DFT results

At the DFT (r2SCAN) level, VW₃C₄ (space group Fmm2, #42) (remark: doubtful: the cells may be in different spin or electronic states, so their differences needn't come from the stated change) shows a ΔH_mix relative to VC (P6̄m2) and WC (P6̄m2) of 19.49 meV per atom.